Simulation summary

Crystal & System & Method & Mean Ti–O(phenolic) bond length [Å] & d_avg(Ti–OH) [Å] & Hydrogen-bond number NHB (donor: solute, acceptor: outer waters) & Number of solute–outer water hydrogen bonds with the solute as acceptor \\
\hline
[Ti(C6H4O2)2(OH)2]2- in aqueous media & octahedral, singlet, ligand bound by 4 phenolic O; ligand, in any protonation state: catecholate & B3LYP-D4/C-PCM with 12 explicit outer waters & 1.996 & 1.926 & 0.00 & 9 \\